compound & theory & remark & breaking Zr-I bond distance at the TS [Å] & I–Al distance in the transition state, forming bond [Å] & imaginary frequency of the transition state (magnitude, rigid slab) [1/cm] & E_ZPE(TS) − E_ZPE(IS) [eV] \\
\hline
reaction ZrI4* + Al* → ZrI3* + AlI* on Al-terminated D023-ZrAl3(110) & rev-vdW-DF2 & the saddle is only one stage's, and another may be higher; DFT didn't follow the whole path & 3.77 & 2.58 & 34 & -0.01 \\